DFT results

- monoclinic gallium sesquioxide, fluorine interstitial: r2SCAN, against HSE06's band edges position of the defect's donor level below E_CBM 2.38 eV, acceptor level above the VBM 1.80 eV, ionization energy of the deepest defect level, measured from the nearer band edge 1.80 eV
- monoclinic Cd1 Hg2 Te3 (Cc, monoclinic), carbon interstitial: r2SCAN+rVV10, against HSE06's band edges position of the defect's donor level below E_CBM 0.05 eV, ionization energy of the deepest defect level, measured from the nearer band edge 0.05 eV